V_S carrying 2 extra H atoms near the amorphous HfO₂/single-layer MoS₂ interface, 1.5 Å from interface 1, on the MoS₂ monolayer side
functional: HSE06+D3(BJ)
remark: one site in one model; the passivant doesn't stay bonded at the defect; its depth differs with its charge; a broken-symmetry spin state; this method missed its lab check
+2/+1 transition energy above the valence-band top of single-layer MoS₂: 1.25 eV